InB4O7 [Pmn2_1, orthorhombic] (at 300 kelvin) was studied in r2SCAN, where its lattice thermal conductivity (a) equals 3.6 W/(m K), its lattice thermal conductivity (b) equals 8.3 W/(m K) and its lattice thermal conductivity (c) equals 7.4 W/(m K).
Within r2SCAN, HfFeRuSn [F-43m, cubic] is found to have a mean on site force constant (Hf) of 212 N/m, a mean on site force constant (Fe) of 145 N/m, a mean on site force constant (Ru) of 215 N/m and a mean on site force constant (Sn) of 196 N/m.
Within HSE06, S 2p3/2 core-level photoemission in Ag2CdSiS4 [Pmn2_1, orthorhombic] is found to have a binding energy from the valence band top of 160.89 eV.
WMoTe3Se [P3m1, trigonal] was studied in r²SCAN+rVV10, where its rms displacement along one axis at 0 K (W) equals 0.029 Å, its rms displacement along one axis at 0 K (Mo) equals 0.033 Å, its rms displacement along one axis at 0 K (Te) equals 0.034 Å and its rms displacement along one axis at 0 K (Se) equals 0.037 Å.
Holes in NH4LiBeF4 [Pna21] was studied in HSE06 with spin–orbit coupling (remark: The holes are so heavy that they may hop rather than move in bands, which the calculation assumes), where its Seebeck coefficient at 900 K (doping 1e+18 per cm³) equals 866 μV/K, its Seebeck coefficient at 900 K (doping 1e+19 per cm³) equals 668 μV/K, its Seebeck coefficient at 900 K (doping 1e+20 per cm³) equals 470 μV/K and its Seebeck coefficient at 900 K (doping 1e+21 per cm³) equals 270 μV/K.
Within r2SCAN, YAlGeO5 [Pbam, orthorhombic] is found to have an energy above hull of 0.0 meV/atom, a cohesive energy of 6.24 eV/atom and a density of 5.27 g/cm³.
Within r²SCAN+U, FeVMoO7 [P-1, triclinic] is found to have a rms displacement at 298 K (Mo, a) of 0.097 Å, a rms displacement at 298 K (Mo, b) of 0.104 Å, a rms displacement at 298 K (Mo, c) of 0.077 Å, a rms displacement at 298 K (O, a) of 0.131 Å, a rms displacement at 298 K (O, b) of 0.131 Å and a rms displacement at 298 K (O, c) of 0.124 Å.
Within r2SCAN, Ga5As3S3 [Pmm2, orthorhombic] (remark: without LO-TO splitting) is found to have a highest zone-center phonon of 411 cm⁻¹.
Within r²SCAN with spin–orbit coupling, indium monosulfide [I4/mmm, tetragonal] (remark: The undoped crystal's own electrons and holes change the coefficient by 10 μV/K or more up to 10¹⁹ per cm³ at 600 K and up to 10²⁰ at 900 K, and the second set's often at heavier doping and lower temperature too. Those values, of which some even have their sign reversed, hang on the gap, and on giving electrons and holes the same relaxation time. r2SCAN usually makes a gap too narrow. HSE06 gives these bands a gap of 0.63 eV) is found to have a undoped carriers of each sign (300 K) of 4.8e+16 per cm³, a undoped carriers of each sign (600 K) of 2.7e+18 per cm³ and a undoped carriers of each sign (900 K) of 1.4e+19 per cm³.
Mobile holes (h⁺) in Hg4BeSe5 [I-4, tetragonal] was studied in r²SCAN with spin–orbit coupling (remark: The undoped crystal's own electrons and holes change the coefficient by 10 μV/K or more up to 10¹⁹ per cm³ at 300 K, up to 10¹⁹ at 600 K and up to 10²⁰ at 900 K, and the second set's often at heavier doping and lower temperature too. Those values, of which some even have their sign reversed, hang on the gap, and on giving electrons and holes the same relaxation time. r2SCAN usually makes a gap too narrow. HSE06 gives these bands a gap of 0.50 eV), where its Seebeck coefficient at 600 K (doping 1e+18 per cm³) equals -76 μV/K, its Seebeck coefficient at 600 K (doping 1e+19 per cm³) equals 138 μV/K, its Seebeck coefficient at 600 K (doping 1e+20 per cm³) equals 218 μV/K and its Seebeck coefficient at 600 K (doping 1e+21 per cm³) equals 93 μV/K.
Within r²SCAN with spin–orbit coupling, holes in InSeF [C2/m] is found to have a Seebeck coefficient at 900 K (doping 1e+18 per cm³) of 701 μV/K, a Seebeck coefficient at 900 K (doping 1e+19 per cm³) of 503 μV/K, a Seebeck coefficient at 900 K (doping 1e+20 per cm³) of 306 μV/K and a Seebeck coefficient at 900 K (doping 1e+21 per cm³) of 114 μV/K.
Within r²SCAN+rVV10, Rb2PdP2 [Cmcm] (at 300 K) is found to have a median free path (heat carriers) of 9.1 nm, a median speed (heat carriers) of 1.6 km/s and a median lifetime (heat carriers) of 5.6 ps.
Within HSE06 with spin–orbit coupling, holes in Zr3Ni3Sb4 [I-43d] is found to have a Seebeck coefficient at 900 K (doping 1e+18 per cm³) of -138 μV/K, a Seebeck coefficient at 900 K (doping 1e+19 per cm³) of 83 μV/K, a Seebeck coefficient at 900 K (doping 1e+20 per cm³) of 346 μV/K and a Seebeck coefficient at 900 K (doping 1e+21 per cm³) of 168 μV/K.
Within r2SCAN, BaAg(CO3)2 [C2/c, monoclinic] is found to have a mean phonon frequency (Ag) of 117 cm-1, a mean phonon frequency (Ba) of 98 cm-1, a mean phonon frequency (C) of 963 cm-1 and a mean phonon frequency (O) of 475 cm-1.
Sr2CaO3 [Fddd, orthorhombic] was studied in r2SCAN, where its highest polar longitudinal frequency equals 507 cm-1.
Within r²SCAN with spin–orbit coupling, conduction-band electrons in CuInTeS [I2_12_12_1, orthorhombic] (remark: The undoped crystal's own electrons and holes change the coefficient by 10 μV/K or more up to 10¹⁸ per cm³ at 600 K and up to 10¹⁹ at 900 K, and the second set's often at heavier doping and lower temperature too. Those values hang on the gap, and on giving electrons and holes the same relaxation time. r2SCAN usually makes a gap too narrow. HSE06 gives these bands a gap of 0.71 eV) is found to have a Seebeck coefficient at 900 K (doping 1e+18 per cm³) of -100 μV/K, a Seebeck coefficient at 900 K (doping 1e+19 per cm³) of -131 μV/K and a Seebeck coefficient at 900 K (doping 1e+20 per cm³) of -104 μV/K.